Computed values

Crystal & Symmetry & System & Theory & Remark & Surface energy per unit area [J m⁻²] \\
\hline
ferroelectric LiTaO$_3$ & - & (11$\bar{2}$0) slab, film thickness 7.7 Å & MACE-MPA-0 (machine-learned potential) & - & 1.2 \\
orthorhombic ordered ZnS$_{0.5}$Se$_{0.5}$ & Pmc2$_1$ & (0 1 0) slab, film thickness 13.4 Å & Stillinger-Weber (force field) & - & 0.9 \\
tetragonal Co$_2$HfSi$_2$ & I4/mmm & (1 0 0) slab, film thickness 7.4 Å & PBE & doubtful: it includes the strain energy of another functional's geometry & 2.6 \\
tetragonal Mn$_2$CoNi & P4/mmm & (1 1 0) slab, film thickness 8.1 Å & PBEsol & - & 2.5 \\
rutile SnO$_2$ & P4$_2$/mnm & (1 1 0) slab, film thickness 10.1 Å & TPSS & doubtful: it includes the strain energy of another functional's geometry & 1.2 \\
rhombohedral ordered In$_{0.5}$Ga$_{0.5}$P$_{0.5}$Sb$_{0.5}$ & R3m & (11$\bar{2}$0) slab, film thickness 8.4 Å & PBE+D3(BJ) & doubtful: it includes the strain energy of another functional's geometry & 0.4 \\
HgTiN2 & P3m1 & (11-20) surface, 6.9 Å film & PBE & - & 0.9 \\
rhombohedral ordered Mg$_{0.5}$Cd$_{0.5}$S & R3m & (11$\bar{2}$0) slab, film thickness 4.1 Å & PBEsol & - & 0.5 \\
alpha-NiS & - & (10$\bar{1}$0) slab, film thickness 8.8 Å & PBE & doubtful: it includes the strain energy of another functional's geometry & 0.4 \\
β-MoSi$_2$ & P6$_2$22 & (0001) slab, film thickness 6.6 Å & revPBE & doubtful: it includes the strain energy of another functional's geometry & 1.9 \\
CaF2-type NiSi$_2$ & - & (1 1 0) slab, film thickness 9.6 Å & r2SCAN & doubtful: it includes the strain energy of another functional's geometry & 1.3 \\
cubic Co$_3$Au & Pm$\bar{3}$m & (1 1 1) slab, film thickness 4.2 Å & PBE & doubtful: it includes the strain energy of another functional's geometry & 1.7 \\